First-principles data

Compound, Symmetry, Case, Theory, Remark, Result
tetragonal (P42/nmc) ZrO2 with In on 12.5% of the cation sites and Ta on 12.5% of the cation sites, -, "stress-free, one quasi-random Zr24In4Ta4O64 cell", r2SCAN+rVV10, -, mean atomic charge of In from Bader analysis 2.03 e; mean atomic charge of Zr from Bader analysis 2.69 e; mean atomic charge of Ta from Bader analysis 3.02 e; mean atomic charge of O from Bader analysis -1.33 e
ring opening of adsorbed cyclo[BBB] to adsorbed BBB on Ru(10-15), -, -, optB88-vdW//rev-vdW-DF2, the same calculation in rev-vdW-DF2 missed its lab check, barrier height from the adsorbed reactant to the transition state 0.26 eV
"Tc–Tl pair (neutral atoms, isolated)", -, "lowest state found, V(r)/(Z_1Z_2e²/4πε_0r)", scalar-relativistic r2SCAN, not checked against measurements, Coulomb screening function at an internuclear distance of 0.4 Å 0.0630; Coulomb screening function at an internuclear distance of 0.45 Å 0.0494; Coulomb screening function at an internuclear distance of 0.5 Å 0.0393; Coulomb screening function at an internuclear distance of 0.6 Å 0.0260; Coulomb screening function at an internuclear distance of 0.7 Å 0.0177; Coulomb screening function at an internuclear distance of 0.8 Å 0.0119
"Gd,Ge-codoped t-Hf0.5Zr0.5O2 (P42/nmc) with 12.5% Gd and 6.25% Ge on the cation sublattice and 3.12% of O sites vacant for charge compensation", -, "0 GPa, Hf13Zr13Gd4Ge2O62 quasirandom supercell, single configuration", r2SCAN+rVV10, -, ECN(Ge) 4.0; mean bond length at Ge sites 1.788 Å; ECN(O) 3.1; mean bond length at O sites 2.115 Å
F at the Σ5 (310)[001] symmetric tilt grain boundary in fcc Cu, -, "substituting for Cu, 2.47 solute atoms per nm²", r2SCAN + Landauer transport, this method missed its lab check on pure metals' clean boundaries, ΔRA relative to the clean boundary 0.235 fΩ m²; AR 0.388 fΩ m²; mean probability of electron backscattering at the interface 30.8 %; Landauer conductance per unit area 0.7921 ×10¹⁵ S/m²
NiCaGe2, Cmcm, r2SCAN-optimized geometry with lattice parameters c < a < b, r2SCAN + spin-orbit coupling, -, "resistivity–mean free path product for transport along a, constant-λ approximation 13.7 ×10⁻¹⁶ Ω m²; ρλ along the b axis at constant λ 19.5 ×10⁻¹⁶ Ω m²; (ρ₀λ)_c, constant mean free path 10.5 ×10⁻¹⁶ Ω m²; ρλ product (constant mean free path, from the direction-averaged conductivity) 13.7 ×10⁻¹⁶ Ω m²"
amorphous InGaZnO4 of low density (5.24 g/cm³), -, "Zn atom (bonded to 4 O and 1 H; to 5 O without the defect; 2.17 Å from the defect) at an O vacancy holding one H (charge +1; as H on metal; the missing O was bonded to 2 In and 2 Zn; nearest metals In at 2.2 Å, Zn at 2.3 Å, Zn at 3.2 Å, In at 3.3 Å and Ga at 3.5 Å)", DFT (r2SCAN), "not checked against measurements; a learned potential made the glass; includes a lasting rearrangement of the glass; without the cell's charged background, about 0.2 eV higher per unit of positive charge; with the core hole its sign may differ", "initial-state Zn 1s core-level binding energy shift relative to the Zn average in the defect-free film 0.24 eV; Zn 1s binding energy shift in the initial-state approximation, relative to the same atom without the defect 0.19 eV"
bare RuAl(110) surface, -, "surface Al atom (bonded to 6 Ru and 2 Al, and to Mo of the adsorbate; 0.3 Å below the adsorbate-free surface's top heavy atom) beside intact adsorbed MoCl5, adsorption density 1.00 nm⁻²", r2SCAN+rVV10, "at best metastable, as a reacted form is lower", min. Al-Ru bond distance 2.40 Å; maximum Al–Ru bond length 2.58 Å; aluminum–aluminum bond length 2.76 Å; d(Al–Mo_ads) 2.58 Å
carbon, Fd-3m, "(001)[110] shear loading, all other σ_ij = 0", DFT (r2SCAN), -, Cauchy shear stress τ under 1.4% shear deformation 8.26 GPa; Cauchy shear stress τ under 3.5% shear deformation 20.5 GPa; Cauchy shear stress τ under 7% shear deformation 40.4 GPa; Cauchy shear stress τ under 10.5% shear deformation 58.9 GPa; Cauchy shear stress τ under 14% shear deformation 75.2 GPa; Cauchy shear stress τ under 17.5% shear deformation 88.0 GPa
β-Ga2O3, C2/m, "Ti on Ga's site next to interstitial O, in its lowest form at each charge", hybrid DFT (HSE06), not checked against measurements, "minimum principal component of the elastic dipole tensor, charge state -1, Fermi level at the valence band maximum (positive for expansion) 9.5 eV; P_2 (principal elastic dipole components ordered P_1 ≤ P_2 ≤ P_3, positive = expansive), q = -1, E_F = E_VBM 16.4 eV; largest eigenvalue of the defect force-dipole tensor at charge -1, with the Fermi level at the valence band edge (positive when the defect expands the lattice) 16.6 eV"
five-coordinate site of α-AlF3(01-12), -, "reaction Al(hfac)* + F* + Hhfac(g) → Al(hfac)2* + HF(g) at a top Al atom (originally bonded to 5 F), simulation cell with a 1.92 nm² cross-section parallel to the surface", HSE06-D3(BJ)//r2SCAN+rVV10, not checked against measurements; a state may be metastable, ΔE of ligand uptake 1.32 eV
"He–Hg pair (neutral atoms, isolated)", -, "lowest-lying state found, measured from the free-atom dissociation limit", scalar-relativistic r2SCAN, not checked against measurements, interaction energy at a separation of 1.4 Å 5.843 eV; interaction energy at a separation of 1.5 Å 4.202 eV; interaction energy at a separation of 1.6 Å 3.056 eV; interaction energy at a separation of 1.8 Å 1.651 eV; interaction energy at a separation of 2 Å 0.903 eV; interaction energy at a separation of 2.2 Å 0.494 eV